Simulation summary

## V3NbFe2 (P4/mmm)
SevenNet-l3i5 (machine-learned potential) results
ΔEf: -0.09 eV atom⁻¹

## Au3BiO6 (Cmmm)
r²SCAN+D4 results
DOS near EF (about ±0.2 eV): 0.480 states/eV per atom

## TiVPb2S8 (P-3m1)
MS0 results
DOS near EF (about ±0.4 eV): 0.257 states/eV per atom
electron spin polarization in an energy window around EF: 58.95 %
largest atomic spin magnetic moment: 1.503 μB

## LiCrO2 (C2/m), +1.5% biaxial strain in the (001) plane
LDA+U results
net spin moment: 0.00 μB per atom

## HfFeCo4 (F-43m)
SCAN+rVV10 results
remark: doubtful: it includes the strain energy of another functional's geometry
ΔEf: -0.22 eV atom⁻¹

## CuFeBi (P4/nmm), +1.6% uniaxial strain along [001], other dimensions held
vdW-DF-C09 results
DOS near EF (about ±0.2 eV): 0.394 states/eV per atom
electron spin polarization in an energy window around EF: -8.49 %
largest atomic spin magnetic moment: 2.463 μB

## Fe2Pt2PdNi2 (C2/m), -0.5% uniaxial strain along [001]
BEEF-vdW results
DOS near EF (about ±0.2 eV): 0.848 states/eV per atom
electron spin polarization in an energy window around EF: -60.46 %
largest atomic spin magnetic moment: 2.878 μB

## Cs4CdZnGe2 (C2/m), +3% biaxial strain in the (001) plane, other dimensions held
r²SCANh results
calculated band gap: 1.00 eV

## Ti3TaMg2C2 (P3m1)
DFT (LDA) results
DOS near EF (about ±0.2 eV): 0.813 states/eV per atom

## CoCu (P-3m1), at 5 GPa
rSCAN results
DOS near EF (about ±0.2 eV): 0.557 states/eV per atom
electron spin polarization in an energy window around EF: -54.63 %
largest atomic spin magnetic moment: 1.927 μB

## B2 RuAl, -1.6% biaxial strain in the (110) plane
TASK results
DOS near EF (about ±0.2 eV): 0.680 states/eV per atom
avg. Fermi velocity vF: 6.376 10⁵ m/s

## ilmenite-type ZnSnO3 (R-3), -1% uniaxial strain along [0001]
CHGNet 0.3.0 (machine-learned potential) results
average volume per atom: 11.9 Å^3/atom

## Zn6IrPt (P4/mmm)
DFT-r2SCAN results
DOS near EF (about ±0.2 eV): 0.264 states/eV per atom

## BaCa2Ga4 (Immm)
DFT (LDA) results
remark: doubtful: it includes the strain energy of another functional's geometry
ΔEf: -0.45 eV atom⁻¹

## GaAl3SbPAs2 (Amm2)
DD-r²SCANH results
calculated band gap: 1.47 eV

## SnGeS3 (P-31m), on the lattice of SnGeSe3
DFT (LDA) results
DOS near EF (about ±0.2 eV): 0.550 states/eV per atom

## Cs4Ag2AsP (Amm2)
DFT-HSE06 results
calculated band gap: 1.65 eV

## MgFePdPt (Pmma), Pmma order with 100% unlike pairs
TM results
DOS near EF (about ±0.4 eV): 0.570 states/eV per atom
electron spin polarization in an energy window around EF: -54.11 %
largest atomic spin magnetic moment: 3.125 μB

## C6H2F4O2 (P21/c), at 1 GPa
HSE06+D3 results
unit-cell parameter a: 6.476 Å
cell length b: 4.601 Å
cell length c: 9.973 Å
density: 2.149 g/cm^3
avg. NN distance rNN: 1.240 Å
distance from hydrogen to the closest atom in its first coordination shell: 0.986 Å

## CO2-III (Cmce), -2.4% uniaxial strain along [100]
HSE06+D3 results
calculated band gap: 8.33 eV

## ordered Hf0.75Zr0.25S2 (R-3m), +2.4% uniaxial strain along [1-100]
TASK results
calculated band gap: 1.86 eV

## ordered Si0.5Sn0.5 (P6_3mc), +1% biaxial strain in the (0001) plane
DFT-PBEsol results
remark: without LO-TO splitting
highest-frequency Γ mode without LO–TO splitting: 338 1/cm

## Rb2Al2As2O (C2/m)
DFT-PBEsol results
vt (polycrystal): 2.441 km/s
elastic Debye temperature θD: 279.9 K

## C2H6Zn (P2_1/c)
r²SCAN+D3(BJ) results
average volume per atom: 9.3 Å^3/atom

## Mg2SiTe4 (I-42m)
DFT-r2SCAN results
remark: doubtful
harmonic average of the effective mass of holes over crystal directions: 0.965 m_e

## La3Y2LuO9 (P3m1), -1.5% biaxial strain in the (10-10) plane
DFT-PBEsol results
average volume per atom: 14.3 Å^3/atom

## TiNbV2N4 (P4/mmm), -2% biaxial strain in the (110) plane
DFT-PBEsol results
DOS near EF (about ±0.2 eV): 0.663 states/eV per atom
E(ε) − E(0): 18.65 meV/atom
half-trace of the in-plane stress tensor (compression negative): -17.23 GPa

## SrPtBr6 (R-3m)
PET-OMat-S+D3(BJ) (machine-learned potential) results
ΔEf: -1.20 eV atom⁻¹

## Ba3SrGe2O6 (P-3m1), +2% biaxial strain in the (10-10) plane, other dimensions held
B1WC results
calculated band gap: 3.12 eV

## Co3CuNi4 (Cm), +1.5% biaxial strain in the (001) plane
DFT-HSE06 results
calculated band gap: 0.00 eV

## Ni2CuSe6 (C2/m)
DFT-PBEsol results
elastic Debye temperature θD: 237.6 K

## YAu2Ga2 (P4/nmm), on the lattice of YCu2Ga2
DFT-r2SCAN results
remark: doubtful
DOS near EF (about ±0.2 eV): 0.384 states/eV per atom